First-principles data

Compound & Method & Remark & Radius of the largest interstitial hole, to the nearest nucleus [Å] \\
\hline
Σ37 (743)[-111] symmetric tilt grain boundary in CsCl-type RhAl & r²SCAN & may depend on the cell's size & 2.09 \\